According to PET-OMat-S (machine-learned potential), L12 TiPt$_3$ [Pm$\bar{3}$m] (uniaxial strain ε = -2% along [111]) has a strain-induced change in total energy of 6.612 meV/atom and a stress along the uniaxial loading direction (positive for tension) of -6.995 GPa.